Formula	Case	Method	Remark	Core-level Ti 2p3/2 binding-energy shift (relative to the substrate's own line) [eV]
bare, unpassivated (100) TiN	surface Ti atom (bonded to 5 N, and to Si of the adsorbate; level with the adsorbate-free surface's top heavy atom) beside the adsorbed product of the step SiMe2(NMe2)2 → SiMe2(NMe2)* + NMe2*, at a coverage of 0.86/nm²	RPBE ΔSCF on r²SCAN+rVV10 geometries	its lab check passed, but had no case like this; the product may have lower forms	-0.02